Simulation summary

LaZrSi (lanthanum zirconium silicide) (P4/nmm, no. 129), hafnium replacing zirconium (Hf<sub>Zr</sub>), substitution level 1/8; GGA-PBEsol; ΔE<sub>sub</sub> 0.1 eV
NbRhP (niobium rhodium phosphide) (Pnma, no. 62); MVS; density of states within about 0.4 eV of the Fermi energy 0.600 states/eV per atom
FeCo2Pt (I-4m2), (100) surface, 3.6 Å film; HISS; largest local magnetic moment (spin contribution) 3.495 μB
cubic Laves phase TiCo<sub>2</sub>; HSE12; density of states within about 0.4 eV of the Fermi energy 0.786 states/eV per atom